DFT results

Task: estimate the HSE06 ΔSCF on r2SCAN+rVV10 geometries result for an N atom (in a molecule with no bond to the surface; bonded to 2 H and N; accepting an H bond from O) of intact adsorbed tBuNHNH2 on hydroxylated α-cristobalite SiO₂(101) (single silanols, 4.9 OH/nm²) (θ = 0.61 nm⁻²) (remark: not checked against measurements).
Answer: core-level N 1s binding-energy shift (relative to N bonded to 2 H and N in gaseous tBuNHNH2) 0.74 eV

Task: estimate the PBEsol ΔSCF on r2SCAN+rVV10 geometries result for an N atom (bonded to 2 C and Hf; one of 2 alike) of intact adsorbed HfCp(NMe2)3 on fluorinated monoclinic HfO2(-111), with 18.3 F per nm² (coverage 0.76 per nm²) (remark: not checked against measurements; the surface is metastable, as it has a lower form; a bond of the surface opens).
Answer: N 1s core-level shift (CLS) vs. N bonded to 2 C and Hf in gas-phase CpHf(NMe2)3, averaged over 3 such atoms 1.23 eV

Task: estimate the r2SCAN ΔSCF result for As on N's site next to a vacancy of Ga in wurtzite GaN (P63mc) (charge -3, atom: N with 3 Ga at 1.84 to 1.86 Å, 2.2 Å from the defect) (remark: such values missed their lab check).
Answer: N 1s core-level shift (CLS) referenced to the ideal bulk crystal -2.56 eV, initial-state term of ΔE_B(N 1s) (defective minus perfect crystal) -2.54 eV and core-hole screening component of the nitrogen 1s XPS chemical shift vs. the defect-free crystal -0.02 eV